Computed values

With r2SCAN, we obtain for Sr8Sn6SiGe (space group Fmm2) a mean interatomic distance between germanium and its 2 nearest neighbouring atoms of 2.844 angstrom. With r2SCAN, we obtain for monoclinic Co₂GeLa₂Pb₃Si₂ (space group C2, monoclinic) a mean interatomic distance between germanium and its 2 nearest neighbouring atoms of 2.343 angstrom and a mean interatomic distance between lead and its 2 nearest neighbouring atoms of 2.600 angstrom.